Calculated properties

| Compound | Symmetry | Functional | G-modulus [GPa] | Young's modulus of elasticity [GPa] |
|---|---|---|---|---|
| chalcopyrite AlCuTe2 | - | r²SCAN | 27 | 70 |
| samarium molybdenum oxide Sm7Mo7O30 | R-3, No. 148 | r2SCAN+U | 62 | 162 |
| CsTlCu2O2 | Imm2 | r2SCAN+U | 8 | 23 |
| Ba4HgSi | P21/m | r²SCAN | 9 | 23 |
| indium selenide In4Se5 | C2, No. 5 | r2SCAN+rVV10 | 14 | 37 |
| ruthenium gallium germanide Ru4GaGe3 | R3, No. 146 | r2SCAN+rVV10 | 96 | 249 |
| SnNa2BrCl3 | Imm2, No. 44 | r²SCAN | 9 | 23 |
| BiGa2O4 | I41/amd | r²SCAN | 34 | 91 |